DFT results

Q: What does transition-state theory on HSE06-D3(BJ)//r2SCAN+rVV10 give for the etch step (*O)2SiF2 + HF(g) + HF(g) → (*O)SiF3 + *OH + HF(g) (HF breaking the Si-O back bond, with a second HF as the proton's relay; once the site has reacted with 1 HF) on (101) α-cristobalite SiO<sub>2</sub> bearing 4.9 NH<sub>2</sub> groups per nm² (A<sub>cell</sub> = 1.63 nm²) (remark: r2SCAN+rVV10 missed its lab check on barriers; a higher saddle may lie on the way; the surface is metastable, as it has a lower form)?
A: The log10(k/s⁻¹) for barrier crossing from the adsorbed state at 25 °C is -12.3, the log10(k/s⁻¹) for barrier crossing from the adsorbed state at 250 °C is -1.9 and the log10(k/s⁻¹) for barrier crossing from the adsorbed state at 600 °C is 3.7.